DFT results

amorphous InGaZnO4 with 6.9 OH per nm², band of the Ga-O stretch of OH bonded to Ga (one mode per cell) at the reacting site after the step O-H* + O-AlCl2* → (O)2AlCl* + HCl (earlier: AlCl3 monomer binds at O-H and loses Cl as HCl), 1.2 nm² cell by r²SCAN+rVV10 (remark: such values missed their lab check in r2SCAN+rVV10; one small patch, and a learned potential made the glass; other bonds also changed, which the equation doesn't show; the product may have lower forms) -> band position (harmonic approximation) 681 cm^-1, ω_harm (D in place of H) 681 cm^-1